DFT results

According to r²SCAN, HfGeO4 in Pc (remark: doubtful: it includes the strain energy of another functional's geometry) has a heat of formation of -2.85 eV/atom.
At the WC level, Cd3ZnTe2Se2 in Pm (remark: doubtful: it includes the strain energy of another functional's geometry) shows a heat of formation of -0.47 eV/atom.
At the PBEsol level, rhombohedral PdNiSi4 in R-3m shows a heat of formation of -0.35 eV/atom.
At the rev-vdW-DF2 level, trigonal TaMoS3Te in P3m1 shows a heat of formation of -0.90 eV/atom.